Simulation summary

With r2SCAN, we obtain for FrLaO2 (P63/mmc) a formation energy of -2.74 eV/atom.
Calculations on CsNa2Bi (Fm-3m) with RPA@r²SCAN yield a formation energy of -0.48 eV/atom.
Calculations on RbK2LaI6 (R3) with WC (remark: doubtful: it includes the strain energy of another functional's geometry) yield a formation energy of -1.65 eV/atom.
With HSE06, we obtain for LaAgSi (I-4m2) (remark: doubtful: it includes the strain energy of another functional's geometry) a formation energy of -0.55 eV/atom.
With PBEsol, we obtain for Al6PAs5 (P-4m2) a formation energy of -0.46 eV/atom.
Calculations on BaCaZn2Ga2 (P-3m1) with PBEsol yield a formation energy of -0.40 eV/atom.
With r2SCAN, we obtain for Zn3CdSb4P4 (P1) a formation energy of -0.04 eV/atom.
Calculations on Sr2Ni3P4 (P-4m2) with OFR2 (remark: doubtful: it includes the strain energy of another functional's geometry) yield a formation energy of -0.79 eV/atom.
Calculations on RaCaSe2 (R-3m) with HSE06 yield a formation energy of -2.11 eV/atom.
Calculations on In2AlP2Sb (P-3m1) with r²SCAN+rVV10 (remark: doubtful: it includes the strain energy of another functional's geometry) yield a formation energy of -0.14 eV/atom.
Calculations on Cs3RbNa2Sb2 (P3m1) with LDA (remark: doubtful: it includes the strain energy of another functional's geometry) yield a formation energy of -0.46 eV/atom.
With PBEsol, we obtain for Ba2MgB2O6 (R-3m) a formation energy of -2.88 eV/atom.
Calculations on Li3Nb3Fe2OsSn3 (Imm2) with LAK yield a formation energy of -0.09 eV/atom.
Calculations on SnZnSe2 (R3m) with rev-vdW-DF2 yield a formation energy of -0.45 eV/atom.
With PET-OMAD-S (machine-learned potential), we obtain for SbTe3Se2 (Pm) a formation energy of -0.07 eV/atom.
Calculations on HfZr5Rh4Cu2 (I4mm) with OFR2 yield a formation energy of -0.56 eV/atom.
Calculations on Rb2K2Sr3CaBi4 (Fmm2) with optB88-vdW yield a formation energy of -0.74 eV/atom.
Calculations on NaAgCdSnS4 (I-4) with PBEsol yield a formation energy of -0.56 eV/atom.
With HSE06, we obtain for LaN (P63/mmc) (remark: doubtful: it includes the strain energy of another functional's geometry) a formation energy of -1.16 eV/atom. Measurements on LaN (NaCl type, Fm-3m) find a formation enthalpy of -72 kcal/mol.
Calculations on AgCuIn2Se2S2 (P1) with PBEsol yield a formation energy of -0.43 eV/atom.
Calculations on MgLaPdAg (R3m) with TM (remark: doubtful: it includes the strain energy of another functional's geometry) yield a formation energy of -0.41 eV/atom.
With MACE-MPA-0 (machine-learned potential), we obtain for CdZn3Se3Te (Cm) a formation energy of -0.60 eV/atom.
Calculations on CsIrTe2 (R-3m) with PBEsol yield a formation energy of -0.50 eV/atom.
With SCAN, we obtain for V3Zn (Cmmm) (remark: doubtful: it includes the strain energy of another functional's geometry) a formation energy of -0.05 eV/atom.
Calculations on Th3N4 (R-3m) with optB86b-vdW yield a formation energy of -1.82 eV/atom. Experiment gives it a formation enthalpy of -1315 kJ/mol (298 K).
Calculations on NaAuTe (F-43m) with PET-MAD-S 1.6 (machine-learned potential) yield a formation energy of -0.44 eV/atom.
Calculations on ZrSn2Te6 (C2/m) with optB86b-vdW (remark: doubtful: it includes the strain energy of another functional's geometry) yield a formation energy of -0.34 eV/atom.
Calculations on AgCuSn4 (P4/mmm) with HSE06 yield a formation energy of 0.09 eV/atom.
With HSE06, we obtain for Ga3AlP3Sb (R3m) a formation energy of -0.43 eV/atom.
Calculations on SrMgTe2 (R-3m) with HSE06 yield a formation energy of -1.42 eV/atom.
With r²SCAN+SOC, we obtain for Ta2ZrV2N5 (P3m1) a formation energy of -1.28 eV/atom.
Calculations on Ag6TeO6 (R-3) with HSE06 (remark: doubtful: it relaxed to a cell whose proportions differ from the given one's by over 8%) yield a formation energy of -0.35 eV/atom.